Computed values

CaGa4 (space group C2/m), (001) surface, ending in half a plane of Ca over Ga / r2SCAN / tensile surface stress averaged over directions: 2.1 N/m
β-Al2TiO5 (space group Cmcm), Ga on Ti's site, in the growth that favours it most / r2SCAN with HSE06 band edges (remark: further charges may be stable) / formation energy with Fermi level at valence band top (charge +1): 0.83 eV / formation energy with Fermi level at valence band top (charge 0): 1.66 eV / formation energy with Fermi level at valence band top (charge -1): 3.00 eV
BaSn<sub>0.381</sub>Ti<sub>0.619</sub>O<sub>3</sub> (space group Pm-3m, cubic), configurationally random alloy / r2SCAN / formation energy: -3.0 eV per atom
baddeleyite TiO<sub>2</sub>, point defect Ga<sub>Ti</sub> / r2SCAN with HSE06 band edges / zero phonon line (electron capture at charge 0): 3.40 eV / relaxation energy (electron capture at charge 0): 0.74 eV / mean phonon energy (electron capture at charge 0): 60 meV / lower bound on the Huang Rhys factor (electron capture at charge 0): 12.5 / classical barrier to nonradiative capture (electron capture at charge 0): 2.37 eV / emission peak if radiative (electron capture at charge 0): 2.65 eV